Calculated properties

formula & space group & case & method & remark & result \\
\hline
GeCrTe3 & - & Al_Ge center in a sheet, site fraction 1/6 & HSE03 & - & net spin moment of the cell 17 μB; largest spin moment on one atom 3.362 μB \\
Al3PAs2 & P3m1, no. 156 & Ge_P center, site fraction 1/4 & DFT (LDA) & doubtful & net spin moment of the cell 0.000 μB; largest spin moment on one atom 0.000 μB \\
MgBi2TiO6 & R3, no. 146 & V_Bi[0] center (site 1 of 2), 30-atom simulation cell & revPBE & doubtful: the moment doesn't fit the electron count, so bands are partly filled on this k-mesh & net spin moment of the cell 0.812 μB; largest spin moment on one atom 0.134 μB \\
MgZnO2 & P3m1, no. 156 & V_Mg[0] center (site 1 of 3), 36-atom simulation cell & optB88-vdW & doubtful: the moment doesn't fit the electron count, so bands are partly filled on this k-mesh & net spin moment of the cell 1.744 μB; largest spin moment on one atom 0.450 μB \\
In4TeSe2S & P3m1, no. 156 & Br_S center, site fraction 1/4 & PBE+D3(BJ) & doubtful & net spin moment of the cell 0.110 μB; largest spin moment on one atom 0.006 μB \\
rhombohedral LAO & - & Cd_Al center, site fraction 1/8 & DFT-PBE & - & net spin moment of the cell 1 μB; largest spin moment on one atom 0.117 μB \\
SnZrS2Se2 & P3m1, no. 156 & vanadium at the Sn position, site fraction 1/4 & vdW-DF2 & - & net spin moment of the cell 1 μB; largest spin moment on one atom 1.008 μB \\
marcasite-type FeP2 & Pnnm & neutral P-on-Fe antisite, 24-atom cell & mBJ & - & net spin moment of the cell 0.961 μB; largest spin moment on one atom 0.573 μB \\
CdAl2O4 & I41/amd & Li substituting for Cd, 1 in 4 & DFT-PBE & doubtful: the moment doesn't fit the electron count, so bands are partly filled on this k-mesh & net spin moment of the cell 0.626 μB; largest spin moment on one atom 0.047 μB \\
trigonal selenium & P3221, no. 154 & Sb_Se center, (0001)-oriented, in-plane biaxial strain of +1.6%, 1 of 27 sites doped & DFT-HSE06 & doubtful & net spin moment of the cell 1 μB \\
HfTi3O8 & Immm & Nb substituting for Ti (site 2 of 2), 16.7% Nb & DFT (LDA) & doubtful & net spin moment of the cell 0.283 μB; largest spin moment on one atom 0.069 μB \\
Ge3Si3N8 & R3, no. 146 & V_N[0] center (next to 2 Ge and 1 Si), 28-atom simulation cell & DFT-PBE & - & net spin moment of the cell 1 μB; largest spin moment on one atom 0.120 μB \\